Computed values

r2SCAN gives the (1 1 0) surface plane of Be4TeO7 (F-43m) (half a layer of Be2O4 termination above Be2TeO3, from the bulk band edges) an ionization energy of 8.6 eV.
r2SCAN predicts that the (0 1 0) surface plane of CaMg2F6 (C2/m) (CaMg2F6 termination above CaMg2F6, from the bulk band edges) has an ionization energy of 8.7 eV.
HSE06 gives the (0 0 1) surface plane of Y3TaO7 (Cmcm) (2 O termination above YTa, from the bulk band edges) an ionization energy of 6.7 eV.
HSE06 gives the (10-10) surface of 2H-AgCoO2 (P63/mmc) (ending in AgO2 over 2 Co, from the bulk band edges) an ionization energy of 6.5 eV.
HSE06 predicts that the (1 0 -1) surface plane of Mg2TaN3 (C2/m) (Mg2TaN3 termination above Mg2TaN3, from the bulk band edges) has an ionization energy of 4.9 eV.
HSE06 gives the (0 0 1) surface plane of BaCu2F8 (C2) (F termination above F, from the bulk band edges) an ionization energy of 10.9 eV.
r2SCAN gives the (1 1 1) surface plane of Bi2(CO3)3 (I2_13) (3 O termination above 3 O and 3 O, from the bulk band edges) an ionization energy of 7.5 eV.
HSE06 predicts that the (1 0 2) surface plane of EuBi2O4Br (P4/mmm) (O termination above O and Bi, from the bulk band edges) has an ionization energy of 6.3 eV.
r2SCAN gives the (0 0 1) surface plane of Sr(OH)2 (Pnma) (OH termination above H, O and Sr, from the bulk band edges) an ionization energy of 6.2 eV.
HSE06 predicts that the (10-14) surface plane of RbHoSe2 (R-3m) (Se termination above RbHo, from the bulk band edges) (remark: 4f levels left out) has an ionization energy of 5.0 eV.
HSE06 gives the (110) surface of CsTh2(PO4)3 (C2/c) (ending in O (out of PO) over 2 O, Cs, P (out of PO) and O, from the bulk band edges) an ionization energy of 8.5 eV.
r2SCAN+rVV10 predicts that the (1 0 1) surface plane of ScSbTe3 (Pnma) (Sb termination above half a layer of Te and Te, from the bulk band edges) has an ionization energy of 4.4 eV.
HSE06 gives the (1 1 2) surface plane of ordered Mg0.5Cd0.5Te (P-4m2) (MgCdTe2 termination above MgCdTe2, from the bulk band edges) an ionization energy of 6.0 eV.
r2SCAN gives the (101) surface of AgMg2AlS4 (I-42m) (ending in half a plane of Ag over S, from the bulk band edges) an ionization energy of 6.2 eV.
r2SCAN gives the (010) surface of La5Gd3O12 (P1) (ending in LaO2 over La2O2, from the bulk band edges) an ionization energy of 4.5 eV.
r2SCAN gives the (1 1 0) surface plane of ordered CuAlSe0.5S1.5 (C2) (Cu termination above S, from the bulk band edges) an ionization energy of 5.4 eV.
HSE06 predicts that the (0 0 1) surface plane of Ca3MgO4 (Pmmm) (half a layer of CaO termination above Ca, from the bulk band edges) has an ionization energy of 4.9 eV.
HSE06 predicts that the (1 -1 0) surface plane of Cu2ZnSnSe3S (P1) (CuSnSeS termination above ZnSe, from the bulk band edges) has an ionization energy of 5.5 eV.
HSE06 predicts that the (0 0 1) surface plane of YAg(CO3)2 (C2/c) (O termination above O and CO, from the bulk band edges) has an ionization energy of 8.0 eV.
r2SCAN gives the (1 2 0) surface plane of AgCu2PS4 (Pmn2_1) (CuS termination above Ag, S and 2 S, from the bulk band edges) an ionization energy of 5.2 eV.
r2SCAN+rVV10 gives the (10-17) surface of TlTmSe2 (R-3m) (ending in half a plane of Tl over Se, from the bulk band edges) (remark: 4f levels left out) an ionization energy of 4.1 eV.
r2SCAN gives the (10-14) surface plane of LiNbF6 (R-3) (half a layer of F termination above half a layer of F and LiNbF2, from the bulk band edges) an ionization energy of 10.8 eV.
r2SCAN predicts that the (110) surface of Cu2Al2Se3S (C2) (ending in S over Al, from the bulk band edges) has an ionization energy of 5.5 eV.
HSE06 gives the (0 0 1) surface plane of CdSbS2Br (C2/m) (Br termination above Cd, from the bulk band edges) an ionization energy of 7.3 eV.
r2SCAN gives the (1 0 0) surface plane of spinel MnCr2S4 (half a layer of Mn termination above 2 S, from the bulk band edges) an ionization energy of 6.4 eV.
HSE06 predicts that the (2 1 0) surface plane of cubic CaTiO3 (Pm-3m) (half a layer of CaO termination above TiO2, from the bulk band edges) has an ionization energy of 6.8 eV.
HSE06 predicts that the (1 0 -1) surface plane of Ba2In2O5 (C2/c) (Ba2O2 termination above In2O3, from the bulk band edges) has an ionization energy of 4.0 eV.
r2SCAN gives the (01-12) surface plane of CsMgH3 (R-3m) (half a layer of H termination above Cs, from the bulk band edges) an ionization energy of 4.3 eV.
r2SCAN gives the (110) surface of Ta4Rh5Sb5 (I-4) (ending in half a plane of Sb over Rh, from the bulk band edges) an ionization energy of 4.9 eV.
HSE06 gives the (1 3 1) surface plane of MgSn5Te6 (C2/m) (Te termination above MgSn5Te4, from the bulk band edges) an ionization energy of 4.1 eV.
r2SCAN gives the (101) surface of SrSnS3 (Pnma) (ending in S over Sr, from the bulk band edges) an ionization energy of 5.9 eV.
r2SCAN+rVV10 gives the (101) surface of Hg3CdS4 (I-42m) (ending in half a plane of Hg over S, Hg, S and Cd, from the bulk band edges) an ionization energy of 6.2 eV.